Calculated properties

With r2SCAN, we obtain for an In atom (bonded to 5 O; 3.89 Å from the defect) at an O vacancy holding one H (charge +1; as H on metal; the missing O was bonded to 1 Ga and 3 Zn; nearest metals Zn at 1.8 Å, Zn at 1.9 Å, Zn at 2.6 Å, Ga at 3.0 Å and In at 3.4 Å) in InGaZnO4 in the amorphous state (remark: such values missed their lab check, which had only other elements; a learned potential made the glass) a QCC C_Q for In-115 of 259 MHz and an electric field gradient asymmetry parameter of 0.28.